rhombohedral Ti₃ON(101̄1) surface in R3c
functional: r²SCAN
surface energy: 2.23 J/m2

orthorhombic MgSeO₄ (magnesium selenate) in Cmcm
functional: HSE
calculated least direct gap: 5.48 eV

monoclinic GaZnCuTe₃ in Cm, temperature: 300, grain: 20, mass of: Te, mass: 79.0
functional: Boltzmann equation in the hybrid HSE06, with Te's mass set to 79
share of the lattice thermal conductivity that is tunnelling between modes at 300 K by the Boltzmann equation in HSE06, with one element's mass changed: 1.00 %
share of the heat-carrying phonons' scattering that is by four-phonon collisions at 300 K by the Boltzmann equation in HSE06, with one element's mass changed: 12.0 %
free path beyond which half of the heat is carried at 300 K by the Boltzmann equation in HSE06, with one element's mass changed: 143.4 nm
lattice thermal conductivity along a at 300 K by the Boltzmann equation in HSE06, with one element's mass changed: 7.85 W/(m K)
lattice thermal conductivity along b at 300 K by the Boltzmann equation in HSE06, with one element's mass changed: 9.05 W/(m K)
lattice thermal conductivity along c at 300 K by the Boltzmann equation in HSE06, with one element's mass changed: 7.25 W/(m K)

spinel magnesium scandium sulfide
functional: r²SCAN+rVV10
magnetic moment: 0.00 μB/atom

orthorhombic TaSr₅N₅ in Pbcm
functional: r²SCAN
magnetic moment: 0.00 μB/atom

Sr4GeP4 in P-43n
functional: r²SCAN+rVV10
volume: 27.0 Å³/atom

Ho2Cu4As5 in I4/mmm
functional: r²SCAN+rVV10
volume: 17.3 Å³/atom

triclinic SrCl₄ in P1̄
functional: HSE
calculated least direct gap: 4.03 eV

antiperovskite InEr₃N, wavelength: 555, thickness: 200
functional: PBEsol, for the best-conducting or the mean polarisation
energy of the lowest plasmon for the best-conducting or the mean polarisation: 0.72 eV
photon energy at which transitions between bands give an ε2 of 1 for the best-conducting or the mean polarisation: 1.01 eV

monoclinic Zn₂Sr₃As₄ in C2/m
functional: r²SCAN
bulk modulus: 51 GPa

monoclinic Sb₂As₃Se₉ in P2₁/c
functional: r²SCAN+rVV10
formation energy: -0.07 eV/atom

YCu4Zn8 in I4/mmm, (310) surface
functional: r²SCAN
surface energy: 1.41 J/m2

tetragonal AlAg₂BS₄ in I4̄
functional: HSE06, with r²SCAN's spin-orbit correction
calculated band gap in the photodiode: 3.19 eV

Zn5Te4S in Imm2
functional: HSE
calculated band gap: 1.97 eV

rhombohedral Mo₂Ra₃O₉ in R3̄c
functional: r²SCAN
lattice thermal conductivity in its best direction at 300 K by the Boltzmann equation in r2SCAN: 1.19 W/(m K)

rhombohedral ordered Mg₀.₈Zn₀.₂Te(112̄0) surface in R3m
functional: r²SCAN+rVV10
ionization potential: 5.89 eV

PrPd2Sn4 in Pnma, (101) surface
functional: r²SCAN+rVV10
surface energy: 0.90 J/m2

orthorhombic Zr₃Pb₇O₂₀ in Cmmm
functional: r²SCAN
formation energy: -1.75 eV/atom

monoclinic ScTaP₂O₁₂S(010) surface in Cc
functional: r²SCAN
surface energy: 1.09 J/m2

cubic tricobalt tetraselenide
functional: r²SCAN+rVV10
shear modulus: 50 GPa
Young's modulus: 127 GPa

CdBeS2 in Pna21
functional: HSE06, on the structure from r²SCAN
electronic permittivity in HSE06: 5.15

rhombohedral In₄LaCa₃ in R3̄m
functional: anisotropic Eliashberg theory in PBEsol
superconducting temperature by anisotropic Eliashberg theory: 0.6 K

orthorhombic Ag₃PSe₄ in Pmn2₁
functional: HSE
calculated least direct gap: 1.58 eV

orthorhombic Pt₃NiO₆ in Pbam
functional: r²SCAN+U
density: 11.03 g/cm³
energy above competing phases: -24 meV/atom

tetragonal SnMgTl₂Te₄ in I4̄2m
functional: AMSET without the carriers' screening of phonons (r²SCAN's bands fitted to HSE06's, with spin-orbit coupling)
mobility of holes at 600 K by AMSET: 15 cm²/(V s)
peak power factor with holes at 600 K by AMSET: 3.5 μW/(cm K²)
Seebeck coefficient with 10¹⁹ holes per cm³ at 600 K by AMSET: 302 μV/K
peak figure of merit with holes at 600 K for an assumed lattice: 0.18
mobility of holes at 600 K by AMSET along the second-best axis: 21 cm²/(V s)
rate at which polar phonons scatter holes in the pure crystal at 600 K: 241.2 per ps

beta-InSe in P63/mmc
functional: AMSET without the carriers' screening of phonons (r²SCAN's bands fitted to HSE06's, with spin-orbit coupling)
share of polar phonons in the pure crystal's scattering of electrons at 600 K: 95 %
ratio of the best axis's peak power factor with electrons at 600 K by AMSET to the worst axis's at that doping: 1.3
peak power factor with electrons at 600 K by AMSET along the best axis: 6.4 μW/(cm K²)
conductivity with 10¹⁹ electrons per cm³ at 600 K by AMSET: 251 S/cm
mobility with 10¹⁹ electrons per cm³ at 600 K by AMSET: 157 cm²/(V s)

tetragonal ZnTbPO in P4/nmm
functional: r²SCAN
remark: 4f moments left out
magnetic moment: 0.00 μB/atom

orthorhombic V₄BC₂ in Cmcm
functional: r²SCAN
volume: 9.8 Å³/atom

orthorhombic CuPS in Pnma
functional: HSE
calculated least direct gap: 0.68 eV

ilmenite CdTiO3 in R-3
functional: r²SCAN
lattice thermal conductivity along a at 300 K by the Boltzmann equation in r2SCAN: 6.47 W/(m K)
lattice thermal conductivity along b at 300 K by the Boltzmann equation in r2SCAN: 6.47 W/(m K)
lattice thermal conductivity along c at 300 K by the Boltzmann equation in r2SCAN: 5.57 W/(m K)
free path beyond which half of the heat is carried at 300 K by the Boltzmann equation in r2SCAN: 57.1 nm
mean lattice thermal conductivity with one isotope of each element at 300 K by the Boltzmann equation in r2SCAN: 6.23 W/(m K)
share of the heat-carrying phonons' scattering that is by four-phonon collisions at 300 K by the Boltzmann equation in r2SCAN: 7.7 %

trigonal Sn₄Zr₈CN₃ in P3̄m1
functional: GGA-PBEsol
formation energy: -1.17 eV/atom

SrMg5Al2 in Immm, (103) surface
functional: r²SCAN
surface energy: 0.74 J/m2